silver indium tin antimonide Ag4In3SnSb4 [Pm, no. 6] / PBEsol (remark: doubtful: the k-mesh, or the interpolation on it, may be too coarse) / DOS near EF (about ±0.4 eV): 0.399 states/eV per atom / largest normal-mode wavenumber at the simulation cell's Brillouin-zone center: 152.9 cm-1